Simulation summary

[r²SCAN+rVV10] As1 Pr1 Pt1 (space group P63/mmc): theoretical density = 10.46 g cm⁻³, formation energy with respect to competing phases = -73 meV/atom, DOS at the Fermi level = 0.28 per eV per atom
[r²SCAN+D4] Br1 H1 Si1 (space group C2/m): theoretical density = 2.73 g cm⁻³
[PBE] Ni3GaAl3Si2 (space group I-4m2): theoretical density = 4.88 g cm⁻³, formation energy with respect to competing phases = -7 meV/atom, cohesive energy per atom = 4.50 eV/atom, DOS at the Fermi level = 0.38 per eV per atom
[r2SCAN] O2 Zr1 (space group Pbcm): theoretical density = 6.13 g cm⁻³, formation energy with respect to competing phases = 64 meV/atom, cohesive energy per atom = 7.47 eV/atom [experimental value: O2 Zr1 (phase not stated): density = 5.9 g/cm³ (ceramic, given as specific gravity), cohesive energy = 7.7 eV per atom (heat of atomization, solid oxide)]
[r²SCAN+rVV10] K1 Rb1 Se1 (space group Pnma): theoretical density = 3.21 g cm⁻³, formation energy with respect to competing phases = -23 meV/atom, cohesive energy per atom = 2.79 eV/atom
[r2SCAN] Ag1 Li3 Si4 Y2 (space group P-4m2): theoretical density = 3.88 g cm⁻³, formation energy with respect to competing phases = 4 meV/atom, cohesive energy per atom = 3.98 eV/atom, DOS at the Fermi level = 0.23 per eV per atom
[r2SCAN] Ca2 Mo1 N4 Zn1 (space group I-4): theoretical density = 4.15 g cm⁻³, formation energy with respect to competing phases = 61 meV/atom, cohesive energy per atom = 4.67 eV/atom
[r2SCAN] lacroixite (NaAl(PO4)F): theoretical density = 3.32 g cm⁻³, formation energy with respect to competing phases = -22 meV/atom, cohesive energy per atom = 5.48 eV/atom [experimental value: density = 3.29 g/cm³ (lacroixite, monoclinic)]
[r2SCAN] Ba1 Li4 P2 (space group R-3m): theoretical density = 2.80 g cm⁻³, formation energy with respect to competing phases = -12 meV/atom, cohesive energy per atom = 3.10 eV/atom
[r²SCAN+rVV10] Au1 S1 Tl1 (space group Pmma): theoretical density = 9.29 g cm⁻³, formation energy with respect to competing phases = 22 meV/atom, cohesive energy per atom = 3.37 eV/atom
[r2SCAN] Au1 Na1 O4 Sr2 (space group P4/mmm): theoretical density = 6.46 g cm⁻³, formation energy with respect to competing phases = -23 meV/atom, cohesive energy per atom = 4.43 eV/atom
[r2SCAN] Ag1 Cs1 H2 O2 (space group C2): theoretical density = 4.43 g cm⁻³, formation energy with respect to competing phases = 44 meV/atom, cohesive energy per atom = 3.31 eV/atom
[r2SCAN] MgTcAs (space group P4/nmm): theoretical density = 6.25 g cm⁻³, cohesive energy per atom = 3.95 eV/atom, DOS at the Fermi level = 0.415 per eV per atom
[r2SCAN] Br1 F3 (space group Cmc21): theoretical density = 3.55 g cm⁻³, formation energy with respect to competing phases = -27 meV/atom, cohesive energy per atom = 1.91 eV/atom
[r2SCAN] Nb1 Pd2 (space group Immm): theoretical density = 10.87 g cm⁻³, formation energy with respect to competing phases = -34 meV/atom, cohesive energy per atom = 5.31 eV/atom, DOS at the Fermi level = 0.58 per eV per atom
[r²SCAN+U] Cr1 Li2 Ni1 O4 (space group Cmmm): theoretical density = 4.77 g cm⁻³, formation energy with respect to competing phases = 109 meV/atom
[r²SCAN+rVV10] BeCO3 (space group Cc): theoretical density = 2.60 g cm⁻³, formation energy with respect to competing phases = 84 meV/atom, cohesive energy per atom = 6.03 eV/atom
[r²SCAN+rVV10] F3 Mg1 Na1 (space group Pnma): theoretical density = 3.16 g cm⁻³, formation energy with respect to competing phases = -26 meV/atom, cohesive energy per atom = 4.67 eV/atom [experimental value: density = 3.03 g/cm³ (neighborite, measured specific gravity)]
[r²SCAN+D3] Br3 Sb1 (space group R3): theoretical density = 4.16 g cm⁻³ [experimental value: Br3 Sb1 (phase not stated): density = 4.35 g/cm³ (298 K)]
[r2SCAN] K1 Pt1 Tl1 (space group P21/m), spin-paired calculation: theoretical density = 8.07 g cm⁻³, DOS at the Fermi level = 0.212 per eV per atom
[r2SCAN] Hf1 Sb2 Sc2 Zr1 (space group P-4m2): theoretical density = 7.25 g cm⁻³, cohesive energy per atom = 5.00 eV/atom, DOS at the Fermi level = 0.864 per eV per atom
[r²SCAN+rVV10] cubic elpasolite Cs2LiLaBr6: theoretical density = 4.22 g cm⁻³, formation energy with respect to competing phases = 14 meV/atom, cohesive energy per atom = 3.74 eV/atom [experimental value: Cs2LiLaBr6 (elpasolite, Fm-3m): density = 4.2 g/cm³ (single crystal, Ce-doped)]
[r2SCAN] Cl4 I1 K1 (space group P4/mcc): theoretical density = 2.52 g cm⁻³, formation energy with respect to competing phases = 52 meV/atom, cohesive energy per atom = 2.16 eV/atom
[r2SCAN] Li7N2H (space group R-3m): theoretical density = 1.21 g cm⁻³, formation energy with respect to competing phases = 35 meV/atom